## AlSbGa<sub>2</sub>Se<sub>4</sub>Te<sub>2</sub> (R3m, no. 160), 1 + 1 superlattice
HSE06+D3 results
volume: 26.7 Å³/atom

## Cu2MoTaTi2 (P4mm, No. 99), superlattice with a 1 + 1 repeat
HSE06 results
ΔH<sub>f</sub>: -0.13 eV atom⁻¹

## TiNbCo<sub>4</sub> (F-43m, no. 216), 1 + 1 superlattice
vdW-DF-cx results
remark: doubtful: it includes the strain energy of another functional's geometry
ΔH<sub>f</sub>: -0.27 eV atom⁻¹

## SrLiCuO<sub>2</sub> (Imma, no. 74), 1 + 1 superlattice
vdW-DF-C09 results
m<sub>h</sub>* (harmonic average over directions): 0.820 mₑ

## MnCrB<sub>4</sub> (P6/mmm, no. 191), 2 + 2 superlattice
LDA results
density of electronic states g(E) within roughly 0.4 eV on either side of the Fermi level: 0.575 states/eV per atom
spin polarisation of the electronic states near the Fermi level: -14.72 %
highest spin magnetic moment among all atomic sites: 1.677 μ_B

## Zn<sub>2</sub>VS<sub>4</sub> (I-4, no. 82)
WC results
density of electronic states g(E) within roughly 0.4 eV on either side of the Fermi level: 0.315 states/eV per atom
spin polarisation of the electronic states near the Fermi level: 92.14 %
highest spin magnetic moment among all atomic sites: 0.919 μ_B

## Sr<sub>4</sub>Ag<sub>4</sub>AsPBi<sub>2</sub> (P3m1, no. 156), 1 + 1 superlattice
PET-MAD-S 1.6 (machine-learned potential) results
ΔH<sub>f</sub>: -0.77 eV atom⁻¹

## Fe<sub>3</sub>CoIn<sub>4</sub> (P4/mmm, no. 123)
PBEsol+DMFT results
largest long-lived d-shell local moment in the paramagnetic state: 1.579 μ_B
max. d-shell μ<sub>inst</sub>: 2.182 μ_B
mass enhancement m*/m: 3.259

## Ca<sub>2</sub>Al<sub>4</sub>SnGe (Cmmm, no. 65)
PBEsol results
ΔH<sub>f</sub>: -0.23 eV atom⁻¹

## NiSnN<sub>2</sub> (I-42d, no. 122)
r2SCAN results
volume: 12.8 Å³/atom

## NaPoSe2 (I41/amd)
PET-MAD-S 1.6 (machine-learned potential) results
stiffness matrix element C44: 12.30 GPa
isotropic Poisson ratio (VRH): 0.285
isotropic aggregate V<sub>P</sub>: 3.384 km/s
transverse elastic wave velocity in the polycrystal: 1.855 km/s
Debye characteristic temperature from elastic data: 205.1 K

## Cs<sub>2</sub>MoI<sub>3</sub>Br<sub>3</sub> (P3m1, no. 156), 1 + 1 superlattice
AM05 results
density of electronic states g(E) within roughly 0.4 eV on either side of the Fermi level: 0.434 states/eV per atom
spin polarisation of the electronic states near the Fermi level: 94.30 %
highest spin magnetic moment among all atomic sites: 1.753 μ_B

## PdAg<sub>2</sub>Au<sub>2</sub> (Pmmn, no. 59), 2 + 2 superlattice
PET-OMAD-S (machine-learned potential) results
Hill shear modulus: 39.06 GPa
Hill-averaged Young's modulus: 107.7 GPa
isotropic Poisson ratio (VRH): 0.378
isotropic aggregate V<sub>P</sub>: 3.690 km/s
transverse elastic wave velocity in the polycrystal: 1.634 km/s
Debye characteristic temperature from elastic data: 216.7 K

## YNi<sub>2</sub>B<sub>2</sub>C (I4/mmm, no. 139)
PBEsol results
volume: 10.6 Å³/atom

## Cs<sub>2</sub>Al<sub>2</sub>BiAsH<sub>2</sub> (P3m1, no. 156), 1 + 1 superlattice
HSE06 results
computed energy band gap: 0.59 eV

## BaCaSTe (P2<sub>1</sub>/m, no. 11)
r2SCAN results
ρ: 4.288 g/cm3
mean nearest-neighbour (NN) spacing: 3.067 angstrom
lattice parameter along the a axis: 7.837 angstrom
unit-cell edge length b: 4.498 angstrom
length of lattice vector c: 7.841 angstrom
β (conventional cell): 109.2 degrees

## monoclinic wolframite ScNbO<sub>4</sub>
LAK results
remark: doubtful: it includes the strain energy of another functional's geometry
ΔH<sub>f</sub>: -3.47 eV atom⁻¹

## PbSeS (P2<sub>1</sub>2<sub>1</sub>2, no. 18), 2 + 2 superlattice
r²SCANh results
median optical transition energy: 4.333 eV

## Ta2NiIrP2 (P21/m), 4 + 4 superlattice
MACE-MPA-0 (machine-learned potential) results
ΔH<sub>f</sub>: -0.71 eV atom⁻¹

## Au<sub>2</sub>In<sub>2</sub>Bi (P-3m1, no. 164)
PET-MAD-S 1.6 (machine-learned potential) results
ΔH<sub>f</sub>: -0.16 eV atom⁻¹

## ordered Ta<sub>0.5</sub>Nb<sub>0.5</sub>Al<sub>3</sub> (P4/nmm, no. 129), 2 + 2 superlattice
MS-PBEl results
volume: 15.9 Å³/atom

## Sc<sub>3</sub>C (R-3m, no. 166)
PBEsol results
density of electronic states g(E) within roughly 0.4 eV on either side of the Fermi level: 1.163 states/eV per atom

## LaFe<sub>2</sub>Sn<sub>2</sub> (I4/mmm, no. 139)
r2SCAN results
density of electronic states g(E) within roughly 0.4 eV on either side of the Fermi level: 0.604 states/eV per atom
spin polarisation of the electronic states near the Fermi level: -49.11 %
highest spin magnetic moment among all atomic sites: 2.986 μ_B

## In<sub>2</sub>Se<sub>2</sub>TeS (C2/m, no. 12), 2 + 2 superlattice
r2SCAN results
average nearest-neighbor distance around S (CN = 4): 2.706 angstrom
average nearest-neighbor distance around Te (CN = 4): 2.959 angstrom